Calculated properties

Formula; Space group; System; Functional; Result
monoclinic Pd7Mn3(0 0 1) slab; C2/m; a half-occupied layer of Mn termination above Pd and Pd; r2SCAN; magnetic moment within the atomic spheres of the uppermost Mn atoms 4.29 μB
Sr3MnSi2O8; P-3m1; (01-11) surface, ending in half a plane of Sr over O; r2SCAN+U; magnetic moment within the atomic spheres of the uppermost Mn atoms 4.08 μB
orthorhombic Cu2BaO3(1 0 1) slab; Cmmm; Cu2BaO3 termination above Cu2BaO3; r2SCAN; magnetic moment within the atomic spheres of the uppermost Cu atoms 0.27 μB
triclinic K2Mn(SO4)2·2H2O(1 0 3) slab; P-1; O4H termination above OH; r2SCAN+U; magnetic moment within the atomic spheres of the uppermost Mn atoms 4.17 μB
tetragonal ordered CoGa0.75Al0.25(1 1 0) slab; P4/mmm; Co4Ga3Al termination above Co4Ga3Al; r2SCAN; magnetic moment within the atomic spheres of the uppermost Co atoms 1.32 μB
cubic GaFeNi2(1 1 1) slab; Fm-3m; a half-occupied layer of Ga termination above Ni; r2SCAN; "magnetic moment within the atomic spheres of the uppermost Ni atoms 0.54 μB; magnetic moment within the atomic spheres of the uppermost Fe atoms 3.11 μB"
orthorhombic Pd5Mn3(2 2 1) slab; Cmmm; Pd5Mn3 termination above Pd5Mn3; r2SCAN; magnetic moment within the atomic spheres of the uppermost Mn atoms 4.27 μB
monoclinic NbMnS5(1 0 1) slab; P21/m; S termination above S, S and S; r2SCAN+rVV10; magnetic moment within the atomic spheres of the uppermost Mn atoms 3.23 μB
rhombohedral RuAgO3(10-14) slab; R-3; Ag termination above RuO; r2SCAN; magnetic moment within the atomic spheres of the uppermost Ru atoms 0.29 μB
rhombohedral RuMgLa2O6(10-14) slab; R-3; 2 O termination above La2MgRuO2; r2SCAN; magnetic moment within the atomic spheres of the uppermost Ru atoms 1.00 μB
tetragonal MnLa2BaS5(1 1 2) slab; I4/mcm; a half-occupied layer of Mn2S2 termination above S; r2SCAN; magnetic moment within the atomic spheres of the uppermost Mn atoms 4.04 μB
orthorhombic AlCo2B2(1 1 1) slab; Cmmm; B termination above Co; r2SCAN; magnetic moment within the atomic spheres of the uppermost Co atoms 0.46 μB